interstitial H at the metastable form of the coincidence interface of Al-terminated θ-CuAl2(001) with Ta-terminated WC-type TaN(0001), one solute atom per 1.08 nm², matched at 3:15 surface cells, rotated by 15°, TaN strained by 0.1% and -3.7% by r2SCAN meta-GGA (remark: not checked against measurements; an idealized interface, with no sites tried inside the TaN; the clean interface may be only metastable; the fracture surfaces are metastable; the host has moments that may be an artifact; the conductor would break within itself first) → free-surface segregation energy from an interstitial site in bulk CuAl2 (negative if bound) (solute on the CuAl2 fracture surface) -0.91 eV